Calculated properties

Task: estimate the scalar-relativistic r2SCAN result for the isolated neutral He–Au diatomic system (pair energy minus the sum of the isolated-atom energies, lowest state found) (remark: not checked against measurements).
Answer: potential energy of interaction with the atoms 2.4 Å apart 0.137 eV, potential energy of interaction with the atoms 2.6 Å apart 0.074 eV and potential energy of interaction with the atoms 2.8 Å apart 0.038 eV

Q: What does scalar-relativistic ωB97M-V give for the isolated neutral He–Nb diatomic system (pair energy minus the sum of the isolated-atom energies, lowest state found) (remark: not checked against measurements)?
A: The potential energy of interaction with the atoms 0.3 Å apart is 744.9 eV, the potential energy of interaction with the atoms 0.35 Å apart is 534.8 eV, the potential energy of interaction with the atoms 0.4 Å apart is 389.4 eV, the potential energy of interaction with the atoms 0.45 Å apart is 286.2 eV, the potential energy of interaction with the atoms 0.5 Å apart is 212.6 eV and the potential energy of interaction with the atoms 0.6 Å apart is 122.1 eV.